DFT results

Formula & System & Method & Remark & Result \\
\hline
Si(100)-(2×1), with one H on each dimer atom & band of the antisymmetric deformation of CH3 bonded to C (mixed with the antisymmetric deformation of CH3 bonded to O; 4 modes per cell) at the reacting site after the step Si-H* + Hf(MeCp)2Me(OMe) → Si-Hf(MeCp)2(OMe)* + CH4, 1.2 nm² cell & rev-vdW-DF2 & not checked against measurements; the product may have lower forms & surface-normal component of the infrared intensity per cell 11 km/mol \\
α-cristobalite SiO2(101) with 4.9 single silanols per nm² & band of the Si-O stretch of OH bonded to Si and Zn (one mode per cell) at the reacting site before the step Zn-O-H* + Hf(NMe2)4 → Zn-O-Hf(NMe2)3* + HNMe2 (earlier: ZnMe2 binds at O-H and loses Me as CH4, then H2O replaces the grafted group's Me with OH, releasing CH4), 1.6 nm² cell & DFT (PBEsol) & not checked against measurements & surface-normal component of the infrared intensity per cell 31 km/mol \\
(2×2)-O/Ru(0001), 0.25 ML in hcp hollow sites & band of the C-H stretch of CH3 bonded to N (the 4th highest in wavenumber of 4 such; one mode per cell) at the reacting site after the step Hf(NMe2)4 → Hf(NMe2)3* + NMe2*, 1.0 nm² supercell & rev-vdW-DF2 & not checked against measurements; the product may have lower forms & surface-normal component of the infrared intensity per cell 1.7 km/mol \\
bare Mo(110) & band of the symmetric C-H stretch of CH2 bonded to C and three Mo (one mode per cell) at the reacting site before the step Et* → CH2=CH2* + H* (earlier: Et is adsorbed alone), 1.1 nm² cell & DFT (PBEsol) & not checked against measurements & surface-normal component of the infrared intensity per cell 0.4 km/mol \\
clean (111) surface of copper & band of the symmetric C-H stretch of CH2 bonded to C and S (one mode per cell) at the reacting site after the step EtSH → SEt* + H* (EtSH dissociates at a bond to H), 0.9 nm² supercell & DFT (PBEsol) & not checked against measurements; the product may have lower forms & surface-normal component of the infrared intensity per cell 0.1 km/mol \\
clean (111) surface of iridium & band of the bend of CH bonded to two C and Ir (mixed with the skeletal bend at CH bonded to two C and Ir; the 6th highest in wavenumber of 6 such; one mode per cell) at the reacting site after the step Pt(MeCp)Me3 → Pt(MeCp)Me2* + Me*, 1.0 nm² supercell & rev-vdW-DF2 & not checked against measurements; other bonds also changed, which the equation doesn't show; the product may have lower forms & surface-normal component of the infrared intensity per cell 1.6 km/mol \\
hydroxylated monoclinic HfO2(001), with 7.6 bridging OH per nm² & band of the bend of OH bonded to two Hf (the highest in wavenumber of 4 such; one mode per cell) at the reacting site after the step O-H* + MoO2Cl2 → O-MoO2Cl* + HCl, 1.1 nm² cell & DFT (PBEsol) & not checked against measurements; the product may have lower forms & surface-normal component of the infrared intensity per cell 0.1 km/mol \\
AlN(10-10) with 1 ML NH2 atop surface Al and 1 ML H atop surface N (one per site) & band of the bend of NH bonded to three Al (the 3rd highest in wavenumber of 4 such; one mode per cell) at the reacting site after the step N-H* + HfCl4 → N-HfCl3* + HCl, 0.9 nm² supercell & r2SCAN+rVV10 & not checked against measurements; noisy force constants; the product may have lower forms & surface-normal component of the infrared intensity per cell 6.0 km/mol \\
hydroxylated α-Al2O3(0001), with 15.3 bridging OH per nm² & band of the antisymmetric C-H stretch of CH3 bonded to N (the higher in wavenumber of 2 such; 2 modes per cell) at the reacting site before the step O-H* + O-SiMe2(NMe2)* → (O)2SiMe2* + HNMe2 (earlier: SiMe2(NMe2)2 binds at O-H and loses NMe2 as HNMe2), 1.4 nm² cell & DFT (PBEsol) & not checked against measurements; rough, from few k-points & infrared intensity per cell, sum of the two in-plane polarizations 13 km/mol \\
clean (110) surface of tungsten & band of the antisymmetric deformation of CH3 bonded to Si and W (mixed with the umbrella of CH3 bonded to Si and W; the lower in wavenumber of 2 such; 2 modes per cell) at the reacting site after the step SiMe3(NMe2) → SiMe3* + NMe2*, 1.1 nm² supercell & r2SCAN+rVV10 & not checked against measurements; the product may have lower forms & surface-normal component of the infrared intensity per cell 0.3 km/mol \\
2×1-reconstructed (100) face of germanium with each row consisting of identically oriented OH–Ge–Ge–H dimers & band of the Ge-O stretch of OH bonded to Ge (4 modes per cell) at the reacting site before the step O-H* + SiMe3(NMe2) → O-SiMe3* + HNMe2, 1.3 nm² supercell & DFT (PBEsol) & not checked against measurements; rough, from few k-points & infrared intensity per cell, sum of the two in-plane polarizations 140 km/mol \\
a-InGaZnO4 terminated by OH at an areal density of 6.9 nm⁻² & band of the symmetric W-O stretch of O bonded to Ga and W (mixed with the Ga-O stretch of O bonded to Ga and W; one mode per cell) at the reacting site after the step O-H* + O-WF5* → (O)2WF4* + HF (earlier: WF6 binds at O-H and loses F as HF), 1.2 nm² supercell & rev-vdW-DF2 & not checked against measurements; one small patch, and a learned potential made the glass; the product may have lower forms & surface-normal component of the infrared intensity per cell 42 km/mol \\